[r2SCAN+rVV10] orthorhombic HgBiCsSe3 (space group Cmcm): compression modulus = 24 GPa
[r²SCAN] cubic Al2Ni (space group Fm-3m): compression modulus = 123 GPa
[r²SCAN] La16Cu15ZnSb32 (space group I-42m): net magnetic moment μ = 0.0 Bohr magnetons per atom
[r²SCAN] B2 RhHf: current spin polarization P (majority minus minority) = 0.00 %, smallest principal value of the plasma frequency tensor = 7.14 eV, largest principal plasma frequency = 7.14 eV, resistivity × mean free path (ρλ) = 6.2 10⁻¹⁶ Ω m², resistivity × electron MFP, best axis = 6.2 10⁻¹⁶ Ω m², resistivity times electron mean free path along the axis where the product is largest = 6.2 10⁻¹⁶ Ω m²
[r²SCAN] hexagonal Co12Ce2Si7 (space group P-6): G = 82 GPa, Young's modulus E = 214 GPa
[r2SCAN+U] perovskite lutetium chromite, (1 2 1) surface: E_ad of CO on a metal(loid) cation = -0.84 eV
[r2SCAN+rVV10] LiNbO3-type zinc metastannate (space group R3c): energy separation to the next conduction band at the CBM = 4.49 eV, minimum splitting between the top two valence bands near the VBM = 0.00 eV, smallest principal effective mass of holes = 2.71 mₑ, hole effective mass in the heaviest direction = 6.30 mₑ, magnitude of the exchange splitting of the valence band edge = 0.00 eV, vertical energy spacing from the valence band edge to the next band below = 0.00 eV
[HSEsol] tetragonal AgBaSF (space group P4/nmm): calculated direct band gap = 2.50 eV, bandgap calculated with spin–orbit coupling (SOC) = 2.49 eV, mass per unit volume = 6.05 g/cc, formation energy with respect to competing phases = -35 meV/atom
[r²SCAN] orthorhombic Co5Sc6 (space group Immm): volume = 17 Å^3/atom
[r²SCAN] Ca2Ga3 (space group Fdd2): surface energy for the energetically favored orientation and termination = 0.66 J/m^2, WF of the most easily formed facet in its most stable termination = 2.86 eV
[r2SCAN+U] Li4Ni3Sn5O16 (space group P1): mass per unit volume = 5.73 g/cc, formation energy with respect to competing phases = 19 meV/atom
[r²SCAN] hexagonal Zr3C2Bi (space group P63/mmc): G = 83 GPa, Young's modulus E = 210 GPa
[r²SCAN] tetragonal TlPd5Se (space group P4/mmm): enthalpy of formation = -0.3 eV atom⁻¹
[PBEsol] V3GaN (space group Cmcm): G = 91 GPa, Young's modulus E = 238 GPa
[r²SCAN] DyTiSbO6 (space group P312): volume = 12 Å^3/atom
[r²SCAN] orthorhombic ZnTiZrN (space group Cmcm): enthalpy of formation = -1.0 eV atom⁻¹